DFT results

* [Sr(C<sub>3</sub>H<sub>3</sub>O<sub>4</sub>)(H<sub>2</sub>O)<sub>6</sub>]⁺(aq), dodecahedral, singlet, ligand bound by 2 carboxyl O, protonated at carboxyl O; ligand, in any protonation state: malonate: B3LYP-D4/C-PCM with no outer waters shortest Sr–O(carboxyl) bond length 2.656 Å, longest Sr–O coordination bond length to a carboxyl donor atom 2.679 Å, shortest Sr–O(water) distance 2.587 Å, Sr–H2O bond length (max) 2.623 Å